DFT results

Compound	Symmetry	Theory	Cell volume per atom [Å^3/atom]
orthorhombic GaY3S6	Cmc21	DFT-r2SCAN	23
orthorhombic Fe2MnGe3	Cmmm	DFT-r2SCAN	15
trigonal PbTe2	P-3m1	vdW-DF3-opt2	33
chalcopyrite SnCdSb2	-	r²SCAN+rVV10	34
cubic Hf8N7H	Fm-3m	DFT-r2SCAN	12
hexagonal CdPtSm	P-62m	DFT-r2SCAN	22
Ru2FeSi	Fm-3m	DFT-r2SCAN	13
tetragonal AgOsGd2	P4/mmm	DFT-r2SCAN	22
tetragonal Zn11Na	I41/amd	DFT-r2SCAN	16
Sr3Pt2Cu	Pnma	DFT-r2SCAN	27
trigonal Al2SrGe2	P-3m1	DFT-r2SCAN	23
Na2Pb2S3	R-3m	r²SCAN+rVV10	25
orthorhombic V2Ti4Ge5	Ibam	DFT-r2SCAN	15
monoclinic Mo4Sm2RaO16	C2/c	DFT-HSE06	15
rhombohedral WTa6	R-3	DFT-PBEsol	17
monoclinic Ag4Ga3CrS8O32	C2/m	r²SCANh	12
monoclinic BiSnPt2Ba	P21/m	DFT-r2SCAN	25
trigonal Y3Te2	P-3m1	r²SCAN+rVV10	31
tetragonal Ni(VO)2(PO4)2·4H2O	I4/m	r²SCAN+U	10
CaNb2Ir2	I4/mmm	r²SCAN+rVV10	20
rhombohedral AlGePo	R-3m	r²SCAN+D4	30
hexagonal aluminum monoxycarbide	P63mc	r²SCAN+rVV10	10
tetragonal HgMgSi2P4	I-4	r²SCAN+rVV10	21
Pr24Mg7Nb	P4/mmm	DFT-r2SCAN	32